Computed values

| crystal | case | method | remark | transition-state energy relative to the adsorbed reactant [eV] |
|---|---|---|---|---|
| reaction MoF* → Mo* + F* on Si-terminated tetragonal MoSi2(112) precovered with 12.1 F per nm² | 1.24 nm² cell | optB88-vdW//rev-vdW-DF2 | the same calculation in rev-vdW-DF2 missed its lab check on clean surfaces' barriers; the surface itself rearranges; the barrier may be too high, as the path starts above the reactants' lowest state; the layer rearranges into a higher form than its reference, and a lower one may exist; may include a further rebuilding of the surface | 2.57 |